Task: estimate the non-SCC DFTB (tight binding) result for SiO2 (Pna21) (+1.6% uniaxial strain along [001], other dimensions held).
Answer: energy relative to the unstrained cell 0.836 meV/atom and uniaxial stress, positive in tension 1.209 GPa